DFT results

With PBE, we obtain for Li2ScNbRh4 [R-3m] a lattice constant a of 4.376 Å, a lattice constant c of 21.33 Å, a density of 7.936 g/cm³ and a mean distance to the nearest neighbour of 2.626 Å. With PBEsol, we obtain for MnNiTe2 [P-3m1] a lattice constant a of 3.977 Å, a lattice constant c of 5.568 Å, a density of 8.032 g/cm³ and a mean distance to the nearest neighbour of 2.667 Å. Calculations on MgZn2O3 [Cmc21] (uniaxial strain ε = -1.6% along [010]) with PBE yield a lattice constant a of 3.319 Å, a lattice constant b of 16.77 Å, a lattice constant c of 5.288 Å, a density of 4.584 g/cm³, a mean distance to the nearest neighbour of 1.989 Å and a shortest distance from Mg to its first shell of neighbours of 1.983 Å. With PBE+U, we obtain for ScCd2VO6 [Cmc21] a lattice constant a of 9.024 Å, a lattice constant b of 10.80 Å and a lattice constant c of 5.609 Å. With PBE, we obtain for KNaH2Te2 [Pm] (+1.2% uniaxial strain along [010]) a lattice constant a of 4.647 Å, a lattice constant b of 5.485 Å, a lattice constant c of 7.002 Å, a density of 3.021 g/cm³, a mean distance to the nearest neighbour of 2.166 Å and a shortest distance from Na to its first shell of neighbours of 3.226 Å. Calculations on K3LiMn2F8 [P-3m1] with PBE+U yield a lattice constant a of 5.920 Å and a lattice constant c of 7.703 Å. Experiment gives GaSe (P63/mmc) a = 3.749, c = 15.907 Å and a density of 5.03 g/cm³ (hexagonal). With rev-vdW-DF2, we obtain for β-GaSe [P63/mmc] a lattice constant a of 3.789 Å, a lattice constant c of 16.10 Å, a density of 4.934 g/cm³ and a mean distance to the nearest neighbour of 2.468 Å. With r2SCAN, we obtain for GeCSi6 [Cm] a lattice constant a of 12.22 Å, a lattice constant b of 3.659 Å, a lattice constant c of 6.418 Å, a density of 2.977 g/cm³, a mean distance to the nearest neighbour of 2.149 Å and a β of the conventional cell of 100.1 °.